Simulation summary

Calculations on rock-salt AgF (space group Fm-3m) with r2SCAN+D4 (remark: the same as without the splitting, since it is a metal in r²SCAN+D4) yield a highest Γ-point phonon frequency including LO-TO splitting of 200 cm-1. In experiments on it, the zone-centre LO phonon is 9.6 THz, or 320 cm⁻¹ (NaCl structure).

Calculations on monoclinic Na2Ti3O7 (sodium trititanate) (space group P21/m) with PBE0 yield a highest Γ-point phonon frequency including LO-TO splitting of 982 cm-1.